DFT results

* interstitial O near the interface of amorphous SiO2 on amorphous InGaZnO4, 4.7 Å into the amorphous InGaZnO4 from interface 1, bonded to 1 Ga + 1 In + 1 O at charge +2, bonded to 2 Ga + 2 In at charge -2: hybrid DFT (HSE06) (remark: one site in one model; a metastable level; includes a wider rearrangement of the stack; not converged with the cell's size; this method missed its lab check; includes rebonding) vertical transition level relative to the a-InGaZnO4 valence band maximum, q = -1 → -2 3.07 eV, E_relax after vertical transition (-1 → -2) 1.76 eV, vertical transition level relative to the a-InGaZnO4 valence band maximum, q = -2 → -1 0.20 eV, E_relax after vertical transition (-2 → -1) 1.11 eV, ΔQ (-1/-2) 8.0 amu^½ Å
* In_Hf point defect close to the interface of amorphous HfO2 on amorphous InGaZnO4, site in the amorphous HfO2 film, 2.1 Å off interface 1, CN = 7 (O): hybrid DFT (HSE06) (remark: one site in one model; a metastable level; this method missed its lab check) vertical transition level relative to the a-InGaZnO4 valence band maximum, q = 0 → -1 2.84 eV, E_relax after vertical transition (0 → -1) 1.53 eV, vertical transition level relative to the a-InGaZnO4 valence band maximum, q = -1 → 0 0.36 eV, E_relax after vertical transition (-1 → 0) 0.96 eV, ΔQ (0/-1) 6.3 amu^½ Å